[GFN1-xTB (tight binding)] NiCu6 (R-3): elastic constant C44 = 17.51 GPa, Poisson's ratio (Hill average) = 0.379, longitudinal speed of sound in a polycrystal = 3.631 km/s, transverse speed of sound in a polycrystal = 1.603 km/s, elastic Debye temperature = 225.7 K
[r²SCAN] CeLaCd3Pb3 (P-4m2), -1.2% biaxial strain in the (100) plane: density of states within about 0.2 eV of the Fermi level = 1.020 states/eV per atom, energy relative to the unstrained cell = 2.280 meV/atom, mean in-plane stress, positive in tension = -1.083 GPa